We ran r2SCAN+rVV10 on a Si atom (bonded to 4 O) of intact adsorbed Si(OEt)4 on clean (111) surface of aluminum (at a coverage of 0.91/nm²) and found that its shortest bond length Si-O is 1.61 Å, its longest bond length Si-O is 1.66 Å and its height above the adsorbate-free surface's top heavy atom is 3.5 Å. We ran r2SCAN+rVV10 on a Si atom (bonded to 4 O, and to N of the surface) of intact adsorbed Si(OEt)4 on clean (100)-oriented TiN surface (at a coverage of 0.86/nm²) and found that its shortest bond length Si-O is 1.68 Å, its longest bond length Si-O is 1.78 Å, its bond length Si-N (to the surface) is 1.82 Å and its height above the adsorbate-free surface's top heavy atom is 2.1 Å.